We ran r2SCAN on a neutral palladium vacancy defect (Vac$_{Pd}$) (site 2 of 3) in Cu$_6$Pd$_6$Ca (space group C2/m, monoclinic) (cell size N$_{atoms}$ = 26) and found that its near-Fermi-level density of states (DOS, window half-width ≈ 0.4 eV) is 0.329 states/eV per atom. When a neutral nitrogen vacancy defect (Vac$_{N}$) (site 1 of 3) in Ta$_5$HfN$_6$ (space group P$\bar{3}$m1, trigonal) (cell size N$_{atoms}$ = 48) is calculated with PBEsol, the near-Fermi-level density of states (DOS, window half-width ≈ 0.4 eV) is 0.323 states/eV per atom. We ran r2SCAN+rVV10 on a neutral In vacancy (site 1 of 2) in FeRh4ZnIn2 (space group P4/mmm) (32-atom cell) and found that its near-Fermi-level density of states (DOS, window half-width ≈ 0.4 eV) is 0.378 states/eV per atom, its spin polarization P close to the Fermi level is -14.78 %, its M$_{tot}$ per cell is 19 Bohr magnetons and its maximum local spin moment is 3.542 Bohr magnetons. We ran r2SCAN+rVV10 on a neutral germanium vacancy defect (Vac$_{Ge}$) (site 1 of 3) in Ni$_{12}$Pd$_2$Ge$_7$ (space group P$\bar{6}$, hexagonal) (cell size N$_{atoms}$ = 42) and found that its near-Fermi-level density of states (DOS, window half-width ≈ 0.4 eV) is 0.566 states/eV per atom.